Simulation summary

[r2SCAN meta-GGA] Ca5Pt2 (C2/c), (001) surface, 11.2 Å film: surface formation energy = 0.79 J/m^2
[SevenNet-0+D3(BJ) (machine-learned potential)] (010) K2AuCoO4 surface (Amm2), film thickness 4.4 Å: surface formation energy = 0.32 J/m^2
[MACE-MPA-0 (machine-learned potential)] (110) LiMoOsAl surface (F-43m), film thickness 4.3 Å: surface formation energy = 1.81 J/m^2
[DFT (PBEsol)] PtAg2Cu3 (R3m), (11-20) surface, 6.8 Å film: surface formation energy = 1.57 J/m^2